Experiment gives AlN (Fm-3m) a = 4.04 Å (rocksalt). Experiment gives AlN (hexagonal, P63mc) a density of 3.255 g/cm³ (298 K). When AlN (space group No. 225) is calculated with r²SCAN, the a-axis lattice constant is 4.034 angstrom, the theoretical density is 4.148 g/cm3, the mean nearest-neighbor separation is 2.017 angstrom, the d_min(N–first shell) is 2.017 angstrom and the longest N–neighbour distance in the first coordination sphere is 2.017 angstrom.
We ran SevenNet-0 (machine-learned potential) on Nb2Ta2CN2 (space group Imm2) (remark: without LO-TO splitting) and found that its ω_max(Γ) is 544 cm⁻¹.
When Al2GaP3 (space group No. 44) (under uniaxial strain of -1% in the [100] direction) is calculated with r²SCAN, the a-axis lattice constant is 3.827 angstrom, the b-axis lattice constant is 11.60 angstrom, the unit-cell edge length c is 5.488 angstrom, the theoretical density is 2.953 g/cm3, the mean nearest-neighbor separation is 2.359 angstrom and the d_min(Al–first shell) is 2.359 angstrom.
When AlIn4N5 (space group No. 160) is calculated with r2SCAN+D3(BJ), the calculated bandgap is 0.32 eV.
When CuScSi (space group No. 194) (ε_biax = -0.8% in the (0001) plane) is calculated with r2SCAN-L, the electronic DOS in a window of about ±0.2 eV centered on the Fermi energy is 0.419 states/eV per atom, the strain energy is 1.180 meV per atom and the avg. in-plane stress (+ = tension) is -1.873 GPa.
We ran r2SCAN+SOC on SrPd5 (space group P6/mmm) and found that its electronic DOS in a window of about ±0.4 eV centered on the Fermi energy is 0.818 states/eV per atom.
When L13 CuPt3 is calculated with SOGGA, the volume is 14.0 Å^3/atom.
We ran PET-OMat-S (machine-learned potential) on NiCoIn2Sb2 (space group No. 160) and found that its volume is 20.2 Å^3/atom.
We ran HISS+SOC on Ga3Hg3SbAs2Te3 (space group No. 8) (remark: doubtful: it includes the strain energy of another functional's geometry) and found that its ΔH_mix relative to HgGaSbTe (R3m) and HgGaAsTe (R3m) is -1.157 meV per atom.
We ran HSE12s on GaCa2Sr (space group No. 123) and found that its electronic DOS in a window of about ±0.2 eV centered on the Fermi energy is 0.791 states/eV per atom, its G_VRH is 14.63 GPa, its VRH Young's modulus is 35.48 GPa, its stiffness matrix element C11 is 43.11 GPa, its stiffness matrix element C12 is 6.72 GPa and its stiffness matrix element C13 is 13.20 GPa.
We ran DFT-LDA on In2ScGaN4 (space group No. 65) and found that its volume is 11.2 Å^3/atom.
When HgMg5O6 (space group No. 123) is calculated with r²SCAN, the E_form is -2.44 eV per atom.